| compound | space group | method | remark | result |
|---|---|---|---|---|
| SrAgCu2F8 | I-4, #82 | HSE06 | - | theoretical E_g^dir 0.24 eV |
| NaNdCu2F8 | I422, #97 | HSE06 | 4f levels left out | theoretical E_g^dir 5.65 eV |
| Cs2AgScCl6 | Fm-3m, #225 | HSE06 | - | theoretical E_g^dir 4.91 eV; theoretical E_g^SOC 4.87 eV |
| BaAgAuGeS4 | C2, #5 | HSE06 | - | theoretical E_g^dir 1.50 eV; theoretical E_g^SOC 1.48 eV; theoretical min. direct gap (incl. SOC) 1.48 eV |
| Rb2TiCl4 | I4/mmm, #139 | HSE06 | - | theoretical E_g^dir 2.74 eV |
| Tl3VCl6 | P2_1/c, #14 | HSE06 | - | theoretical E_g^dir 2.57 eV; theoretical E_g^SOC 2.55 eV |
| NaCuCdSe2 | P2/c | r2SCAN | - | theoretical E_g^dir 2.18 eV |
| LaYIrO6 | P-31c, #163 | HSE06 | - | theoretical E_g^dir 1.90 eV |
| SrSn2I6 | C2/m, #12 | HSE06 | - | theoretical E_g^dir 2.88 eV; theoretical E_g^SOC 2.67 eV; theoretical min. direct gap (incl. SOC) 2.71 eV |
| Tl3TmSb2Se6 | C2/m, #12 | HSE06 | 4f levels left out | theoretical E_g^dir 1.26 eV; theoretical E_g^SOC 0.90 eV; theoretical min. direct gap (incl. SOC) 1.11 eV |
| Na2NiMn2O6 | C2/m, #12 | HSE06 | - | theoretical E_g^dir 3.60 eV |
| Sr2ZnSnS5 | Cmc21 | HSE06 | - | theoretical E_g^dir 1.49 eV; theoretical E_g^SOC 1.49 eV; theoretical min. direct gap (incl. SOC) 1.49 eV |
| Na4PbCl6 | Cmcm, #63 | HSE06 | - | theoretical E_g^dir 5.38 eV; theoretical E_g^SOC 4.37 eV; theoretical min. direct gap (incl. SOC) 4.50 eV |
| Ni3MoO4(TeO3)2 | P2_12_12_1, #19 | HSE06 | - | theoretical E_g^dir 4.01 eV; theoretical E_g^SOC 3.98 eV |
| LaPS | Pnma, #62 | HSE06 | - | theoretical E_g^dir 1.29 eV; theoretical E_g^SOC 0.73 eV |
| Pu2Cl3F2 | C2/m, #12 | r2SCAN | - | theoretical E_g^dir 0.15 eV; theoretical E_g^SOC 0.10 eV |
| ZnCoSi2O6 | C2/c, #15 | HSE06 | - | theoretical E_g^dir 4.58 eV |
| BaCO3 | C2/m | HSE06 | - | theoretical E_g^dir 6.07 eV; theoretical E_g^SOC 6.03 eV |
| Ca2HfTiO6 | P21/c | HSE06 | - | theoretical E_g^dir 4.64 eV; theoretical E_g^SOC 4.60 eV; theoretical min. direct gap (incl. SOC) 4.60 eV |
| Na3PdRh3S8 | R-3m, #166 | HSE06 | - | theoretical E_g^dir 1.48 eV; theoretical E_g^SOC 1.45 eV |
| Ag2SiP2 | I-42d, #122 | HSE06 | - | theoretical E_g^dir 0.63 eV; theoretical E_g^SOC 0.62 eV |
| Tl2AsF5 | Cmcm | r2SCAN+rVV10 | - | theoretical E_g^dir 3.95 eV; theoretical E_g^SOC 3.72 eV |
| Cs3U2NpSe6 | C2/m | HSE06 | - | theoretical E_g^dir 0.75 eV |
| ordered RbSnSb0.5P0.5 | P3m1, #156 | HSE06 | - | theoretical E_g^dir 0.62 eV; theoretical E_g^SOC 0.36 eV; theoretical min. direct gap (incl. SOC) 0.36 eV |